Simulation summary

Task: estimate the r2SCAN+rVV10 with HSE06 band edges result for ThOSe(001) on LaOS(201).
Answer: valence band offset of ThOSe with respect to LaOS -0.0239 eV and conduction band offset of ThOSe with respect to LaOS -1.23 eV